First-principles data

| Compound | measured | Method | Formation energy per atom [eV/atom] |
|---|---|---|---|
| body-centered cubic Ag$_3$PO$_4$ | formation enthalpy = -988.31 kJ/mol | vdW-DF-cx | -1.07 |